Computed values

Q: What does TASK give for oxygen interstitial close to the amorphous Al2O3/amorphous InGaZn4O7 interface (6.7 Å into amorphous InGaZn4O7 from interface 1, bonded to 2 O at charge +2 and to 1 Ga + 1 In + 2 Zn at charge -2) (remark: one site in one model; one charge is only metastable; the glass itself may hold the carrier; the same calculation in HSE06 missed its lab check)?
A: The E(+2/+1) − EV, with EV of amorphous InGaZn4O7 is -0.31 eV and the E(+2/0) − EV, with EV of amorphous InGaZn4O7 is -0.10 eV.

Task: estimate the HISS result for oxygen interstitial close to the amorphous HfO2/amorphous InGaZn4O7 interface (0.1 Å into amorphous InGaZn4O7 from interface 2, bonded to 2 O at charge +2 and to 1 Ga + 1 Hf + 1 Zn at charge -2) (remark: one site in one model; a metastable level in HSE06; the glass itself may hold the carrier; the same calculation in HSE06 missed its lab check).
Answer: E(0/-1) − EV, with EV of amorphous InGaZn4O7 2.93 eV